Calculated properties

compound & space group & method & formation energy [eV/atom] \\
\hline
Tc2FeRh & I-4m2 & r2SCAN & 0.02 \\
ZrGeO4 & I41/a & PBE0 & -2.68 \\
NaTc12Br25 & P-1 & r2SCAN+rVV10 & -0.56 \\
As$_{4}$Ga$_{2}$Sr$_{3}$ & C2/c, no. 15 & HSEsol & -1.01 \\